Computed values

compound & space group & case & theory & largest atomic spin magnetic moment [Bohr magnetons] \\
\hline
Cs$_{4}$Cl$_{3}$Br & Pm$\bar{3}$m, no. 221 & neutral vacant cesium site (next to 2 Br and 4 Cl), 32-atom supercell & PBEsol & 0.156 \\